Computed values

Formula, System, Method, Remark, Result
(101)-oriented α-cristobalite SiO2 with surface Si–H species at an areal density of 4.9 nm⁻², "reaction Si-H* + SiMe3(NMe2) → Si-SiMe3* + HNMe2 (SiMe3(NMe2) = (dimethylamino)trimethylsilane), 1.63 nm² cell", HSE06-D3(BJ)//r2SCAN+rVV10, r2SCAN+rVV10 missed its lab check on barriers, barrier height measured from the adsorbed state 1.88 eV; apparent activation energy relative to the separated reactants 1.35 eV
H-terminated Si(111) with one H per top-layer Si atom, "etch step (*Si)SiCl3 + HCl(g) → *SiH + SiCl4(g) (HCl breaking the last Si-Si back bond; once the site has reacted with 2 HCl), 1.15 nm² cell", ωB97M-V//r2SCAN+rVV10, r2SCAN+rVV10 missed its lab check on barriers; a higher saddle may lie on the way; other bonds change too, "barrier height measured from the adsorbed state 1.89 eV; ETS relative to the separated reactants 1.71 eV; Ea,rev (from the adsorbed products) 2.58 eV; overall activation energy with desorption included, taken as the largest climb from any state to a later one 1.89 eV"